Q: What does r²SCAN+rVV10 give for MnAgTe$_{2}$ (space group Ibam, No. 72)?
A: The sizes of spin moments (with spin-orbit coupling, Mn) is 4.04 μB and the net spin moment (with spin-orbit coupling) is 4.02 μB per formula unit.

Q: What does r2SCAN meta-GGA give for PuCa$_{2}$Na$_{3}$O$_{6}$ (space group C2/m, No. 12)?
A: The sizes of spin moments (with spin-orbit coupling, Pu) is 2.56 μB.

Task: estimate the r2SCAN meta-GGA result for RhKTeO$_{6}$ (space group P312, No. 149).
Answer: sizes of spin moments (with spin-orbit coupling, Rh) 0.86 μB

Q: What does r²SCAN+rVV10 give for LiCaPuCl6 (space group P-31c)?
A: The sizes of spin moments (with spin-orbit coupling, Pu) is 4.55 μB and the net spin moment (with spin-orbit coupling) is 4.86 μB per formula unit.

Q: What does r2SCAN meta-GGA give for NbHfSrBaO$_{6}$ (space group F-43m, No. 216)?
A: The sizes of spin moments (with spin-orbit coupling, Nb) is 0.15 μB.

Q: What does r2SCAN meta-GGA give for NpRb$_{2}$CsF$_{8}$ (space group I-4m2, No. 119)?
A: The sizes of spin moments (with spin-orbit coupling, Np) is 1.68 μB and the net spin moment (with spin-orbit coupling) is 1.88 μB per formula unit.

Task: estimate the r²SCAN+U result for Bi2NiPdO6 (space group P21/c).
Answer: sizes of spin moments (with spin-orbit coupling, Ni) 1.65 μB

Task: estimate the r²SCAN+rVV10 result for EuAgBi (space group P63/mmc).
Answer: sizes of spin moments (with spin-orbit coupling, Eu) 6.89 μB and net spin moment (with spin-orbit coupling) 7.01 μB per formula unit

Q: What does r2SCAN meta-GGA give for TaCoRh2 (space group P4/mmm)?
A: The sizes of spin moments (with spin-orbit coupling, Ta) is 0.20 μB, the sizes of spin moments (with spin-orbit coupling, Co) is 1.70 μB, the sizes of spin moments (with spin-orbit coupling, Rh) is 0.18 μB and the net spin moment (with spin-orbit coupling) is 1.60 μB per formula unit.

Task: estimate the r²SCAN+rVV10 result for UMn$_{2}$Tl$_{3}$Te$_{6}$ (space group C2/m, No. 12).
Answer: sizes of spin moments (with spin-orbit coupling, Mn) 4.42 μB and sizes of spin moments (with spin-orbit coupling, U) 1.83 μB

Task: estimate the r²SCAN+U result for Np$_{3}$CeO$_{8}$ (space group Cmmm, No. 65).
Answer: sizes of spin moments (with spin-orbit coupling, Np) 2.54 μB and net spin moment (with spin-orbit coupling) 8.61 μB per formula unit

Task: estimate the r²SCAN+U result for Ra4CoRe2O12 (space group R-3m).
Answer: sizes of spin moments (with spin-orbit coupling, Co) 2.67 μB and net spin moment (with spin-orbit coupling) 3.00 μB per formula unit

Q: What does r²SCAN+U+rVV10 give for KMnPuBr6 (space group P-31c)?
A: The sizes of spin moments (with spin-orbit coupling, Mn) is 4.56 μB and the sizes of spin moments (with spin-orbit coupling, Pu) is 4.63 μB.

Task: estimate the r2SCAN meta-GGA result for Ti3Co2Ir (space group P-3m1).
Answer: sizes of spin moments (with spin-orbit coupling, Co) 1.55 μB and net spin moment (with spin-orbit coupling) 2.69 μB per formula unit

Q: What does r2SCAN meta-GGA give for Ga$_{5}$Co$_{2}$Hf (space group I4/mmm, No. 139)?
A: The sizes of spin moments (with spin-orbit coupling, Co) is 0.42 μB and the net spin moment (with spin-orbit coupling) is 0.67 μB per formula unit.

Task: estimate the r2SCAN meta-GGA result for NbCrIr2 (space group P4/mmm).
Answer: sizes of spin moments (with spin-orbit coupling, Cr) 2.84 μB